Crystal  Space group  Case  Method  Computed bandgap energy [eV]
La2Ni2SnSiAs2  P4mm  -1% biaxial strain in the (001) plane  HISS+SOC  0.0